First-principles data

| crystal | space group | system | functional | remark | result | experimental value |
|---|---|---|---|---|---|---|
| monoclinic KCl$_{2}$(010) surface | C2/m | film 8.7 angstroms in thickness | PBEsol+D3(BJ) | - | electron affinity 3.70 eV | - |
| Ti2Ni | I4/mmm | (001) surface, 14.4 Å film | DFT (r2SCAN) | - | work function 3.95 eV | - |
| In4GaAs5 | I-4m2 | (100) surface, 8.5 Å film | DFT (PBEsol) | - | surface energy 0.55 J/m² | - |
| orthorhombic YCuHf$_{2}$N$_{4}$ | Cmcm | - | PET-OMAD-S (machine-learned potential) | - | shear modulus (Hill average) 129.2 GPa; Young's modulus (Hill average) 322.0 GPa; highest zone-centre vibration of the computed cell 729.6 cm⁻¹; Poisson's ratio (Hill average) 0.246; longitudinal speed of sound in a polycrystal 6.188 km/s; transverse speed of sound in a polycrystal 3.589 km/s | - |
| rhombohedral Fe$_{5}$Al$_{2}$ | R-3m | - | DFT (PBEsol) | - | elastic constant C13 81.65 GPa; elastic constant C33 384.6 GPa; elastic constant C44 73.23 GPa; largest spin moment on one atom 2.354 μB; Poisson's ratio (Hill average) 0.301; longitudinal speed of sound in a polycrystal 6.514 km/s | - |
| Hf5Zr2N7 | I4/mmm | Pb substituting for Hf (site 1 of 3), 20% Pb | hybrid DFT (HSE06) | - | density of states within about 0.4 eV of the Fermi level 0.195 states/eV per atom | - |
| orthorhombic FeAl(001) surface | Imma | film 12.3 angstroms in thickness | DFT (r2SCAN) | - | work function 4.44 eV | - |
| K2PdTe2 | Immm | - | DFT (PBEsol) | - | shear modulus (Hill average) 10.18 GPa; Young's modulus (Hill average) 26.82 GPa; Poisson's ratio (Hill average) 0.317; longitudinal speed of sound in a polycrystal 2.875 km/s; transverse speed of sound in a polycrystal 1.490 km/s; elastic Debye temperature 156.7 K | - |
| trigonal CaPb$_{2}$Te$_{3}$ | P-3m1 | - | B3PW91 | - | computed widest gap near the Fermi level 1.924 eV; computed gap between filled and empty levels 1.924 eV | - |
| Ta$_{2}$W | - | slab cut parallel to the (110) plane, thickness ≈ 9 Å, indexed as {611} in the underlying cubic cell, Nb substituted for the outermost W | hybrid DFT (HSE06) | - | density of states within about 0.2 eV of the Fermi level 0.731 states/eV per atom | - |
| scheelite GdNbO$_{4}$(101) surface | - | film 4.7 angstroms in thickness | hybrid DFT (HSE06) | - | largest spin moment on one atom 6.893 μB | - |
| rhombohedral SrRhF$_{6}$(11-20) surface | R-3m | film 7.2 angstroms in thickness | HISS | - | net moment 0.12 μB per atom | - |
| orthorhombic Ca$_{2}$ZnO$_{3}$(010) surface | Immm | film 14.0 angstroms in thickness | DFT (r2SCAN) | - | ionization potential 4.34 eV | - |
| MgCdZn4S6 | R3m | In substituting for Cd, 1 in 4 | hybrid DFT (HSE06) | - | computed widest gap near the Fermi level 2.185 eV; computed gap between filled and empty levels 0.000 eV | - |
| monoclinic Co$_{7}$Ga$_{3}$(110) surface | C2/m | film 7.6 angstroms in thickness | DFT (r2SCAN) | - | net moment 1.17 μB per atom | - |
| tetragonal WCoPt$_{2}$ | I4/mmm | $\mathrm{Hf_{W}}$ center, substituted fraction x = 1/9 | DFT (r2SCAN) | - | density of states within about 0.4 eV of the Fermi level 0.863 states/eV per atom; spin polarisation near the Fermi level -36.80 %; net spin moment of the cell 13.68 μB; largest spin moment on one atom 1.756 μB | - |
| V$_{2}$AlC | - | slab cut parallel to the (11-20) plane, slab thickness of about 7 Å, surface indexed in the ordered cell | hybrid DFT (HSE06) | - | computed band gap 0.00 eV | - |
| hexagonal Mg$_{2}$NiAl$_{3}$ | P6$_{3}$/mmc | $\mathrm{Ca_{Mg}}$ center, dopant: Ca, 8.33% | DFT (PBEsol) | - | density of states within about 0.4 eV of the Fermi level 0.325 states/eV per atom | - |
| alpha-B | R-3m | - | vdW-DF3-opt2 | - | computed widest gap near the Fermi level 1.440 eV; computed gap between filled and empty levels 1.440 eV | B (phase not stated): band gap 1.5 eV (approximate) |
| InAl2P2Sb | Imm2 | (010) surface, 12.4 Å film | hybrid DFT (HSE06) | - | computed smallest direct gap 1.074 eV | - |
| LiNbO3-type ZnTiO$_{3}$ | - | $\mathrm{Cr_{Zn}}$ center, substituted fraction x = 1/8 | hybrid DFT (HSE06) | doubtful: it includes the strain energy of another functional's geometry | substitution energy -0.35 eV | - |
| Zn3PbSe4 | Pm-3m | - | r2SCAN+SOC | - | density of states within about 0.4 eV of the Fermi level 0.161 states/eV per atom | - |
| tetragonal NbRhAl$_{2}$(110) surface | P4/mmm | film 4.1 angstroms in thickness | DFT (PBEsol) | - | surface energy 1.96 J/m² | - |
| cubic Ru$_{3}$Pt$_{5}$Al$_{8}$ | Pm-3m | - | DFT (LDA) | doubtful | reflectance at 589 nm 47.71 %; refractive index at 589 nm 2.677; extinction coefficient at 589 nm 2.638 | - |